Computed values

Crystal  Space group  Functional  Formation energy per atom [eV/atom]  observed
BP5  Amm2  r²SCAN  0.0  -
GaAs  P6222  r²SCAN+D4  -0.2  GaAs (F-43m): formation enthalpy = -17 kcal/mol (298 K)
Zn2TiON2  Cmc2_1  r²SCAN  -1.2  -
PSCl  Cc  r²SCAN+D4  -0.5  -